[r2SCAN with HSE06's shift] amorphous Al78La22 oxide (remark: a learned potential made the glass): refractive index (633 nm) = 1.773
[r2SCAN+rVV10] amorphous Ta60La27Ti13 oxide (remark: a learned potential made the glass): density ρ = 7.120 g/cm³, Young's modulus = 102 GPa, mean coordination of the cations = 6.30, mean bond length ⟨d⟩ = 2.162 Å, formation energy per atom (E_form) = -3.29 eV/atom
[r2SCAN with HSE06's shift] amorphous In70Ga17Sn13 oxide (remark: a learned potential made the glass): refractive index (633 nm) = 2.087
[r2SCAN with HSE06's shift] Zr0.65Al0.27Ge0.08O1.865 glass (remark: a learned potential made the glass): computed optical band gap (Tauc) = 5.17 eV, refractive index (633 nm) = 2.054